Simulation summary

aluminium nitride, Zr_Al–Vac_N pair, charge +1, spin 1/2, about Cs symmetry, nucleus: Al with 3 N at 1.86 to 1.90 Å, 3.04 Å from the atom with the most spin, mean of 2 alike / DD-PBE0 on HSE06 geometries (remark: the isotropic part lacks core polarization) / ²⁷Al Fermi contact coupling A_iso 11.6 MHz / b(²⁷Al) = (A∥ − A_iso)/2 3.85 MHz
amorphous oxide with a metal composition of In:Ga:Zn = 1:4:1, Ga atom (bonded to 4 O; 3.46 Å from the defect) at interstitial H (charge +1; as a hydroxyl; nearest metals Ga at 2.5 Å, Ga at 2.5 Å, Ga at 2.8 Å, Ga at 2.8 Å and In at 3.0 Å) / DFT (r2SCAN) (remark: such values missed their lab check; a learned potential made the glass; the sign means little, as η is near 1) / C_Q(⁷¹Ga) 14.4 MHz / EFG tensor asymmetry 0.98
polar orthorhombic (Pca21) Hf0.5Zr0.5O2 with Sc on 9.38% of the cation sites and V on 9.38% of the cation sites, stress-free, one quasi-random Hf13Zr13Sc3V3O64 cell / DFT-PBEsol (remark: not checked against measurements) / lattice constant a 5.267 angstrom / lattice constant b 5.000 angstrom / lattice constant c 5.044 angstrom
S-covered Si(100) at 6.8 S atoms/nm², starting from the clean p(2×2) buckled-dimer surface, 1.18 nm² cell / r2SCAN+rVV10 (remark: a rebuilt layer, which a real surface needn't reach; from a provisional projection) / S-Si ICOHP (avg.), added S attached to 2 Si -6.27 eV / mean BO(S–Si) by ICOBI, added S bonded to 2 Si 0.92
single interstitial Ga atom in a-Zr41Si11N48, relaxed from the largest voids, mean over sites / RPBE on r2SCAN geometries (remark: not checked against measurements; a learned potential made the glass; the glass settled further at some sites) / solution energy with respect to elemental bulk Ga 0.74 eV
MgO (Fm-3m), Ga on Mg's site next to Li on Mg's site, charge +1, spin 1/2, about Cs symmetry, nucleus: O with 5 Mg at 2.14 to 2.22 Å and 1 Li at 2.31 Å, with the most spin / r2SCAN on HSE06 geometries (remark: HSE06, which gave the structure, may spread the hole too far; in a test radical the isotropic part was over 25% off the all-electron value) / a_iso(¹⁷O) -52.6 MHz / uniaxial hyperfine constant b of the oxygen-17 nucleus (A∥ = a + 2b) -67.8 MHz
A-type lanthanum sesquioxide, Al_La–N_O pair, in its lowest form at each charge / DD-r2SCAN (remark: the supercell may bias an open shell's anisotropy; not checked against measurements) / lowest eigenvalue of the elastic dipole tensor in charge state +4, with the Fermi level at the VBM (positive for lattice expansion) -0.1 eV / intermediate principal value of the force dipole tensor (elastic dipole, positive for dilation of the crystal) in the +4 charge state, EF at the valence band top 4.6 eV / highest elastic dipole principal value for the defect with charge +4, Fermi level at the top of the valence band (expansion positive) 14.0 eV
bare α-Al2O3(1-102), Cl atom (bonded to Al of the surface; accepting an H bond from O) of reacted HCl (split into Cl (on Al) and H (on O)), coverage 0.82 per nm² / HSE06 ΔSCF on r2SCAN+rVV10 geometries (remark: not checked against measurements; other products may be lower) / Cl 2p3/2 core-level shift (CLS) from the line of Cl bound to H in gas-phase HCl -3.83 eV